{"compound": "PbZrO3", "space_group": "No. 55", "system": "Ru_Zr center", "method": "r2SCAN with HSE06 band edges", "remark": "such peaks were too low in GaN", "vertical emission energy for radiative electron capture by the +1 state [eV]": 1.38}